Formula; Symmetry; System; Functional; Remark; Result
orthorhombic ScCuOTe; Pmm2; -; MACE-MPA-0 (machine-learned potential); doubtful: it relaxed to a cell whose proportions differ from the given one's by over 8%; incompressibility 77 GPa
PbCdBr4; -; atomically thin sheet; DFT-HSE06; -; electron affinity (EA) 3.3 eV
tetragonal Pb2ZrSnO6; P4mm; 33% unlike-species pairs, P4mm ordering; PET-OMat-S (machine-learned potential); -; mean atomic volume 15 Å³/atom
monoclinic Cu4In3AlO8; P2/m; at 6 GPa; DFT-PBEsol; -; calculated VBM–CBM gap 0.7 eV
orthorhombic Nb3W2Mo2; Fmm2; (001) biaxial strain, ε = +1.5%; DFT-PBEsol; -; "DOS within ~0.2 eV of EF 0.645 states/eV per atom; energy difference ΔE with respect to the unstrained lattice 6.815 meV/atom; average of the two in-plane principal stresses (tension taken as positive) 4.890 GPa"
orthorhombic Ba3B2P4; P2_12_12_1; -; DFT-PBEsol; doubtful; CBM effective mass 0.67 m₀
triclinic nickel tantalate; P-1; (001) biaxial strain, ε = -1%; DFT-PBEsol; -; "distance from Ta to its farthest first-shell neighbor 2.300 Å; out-of-plane strain normal to (001) 0.823 %"
hexagonal HfMoN2; P-6; -; PET-OMat-S (machine-learned potential); without LO-TO splitting; highest phonon wavenumber at q = 0 (without LO–TO splitting) 674 cm⁻¹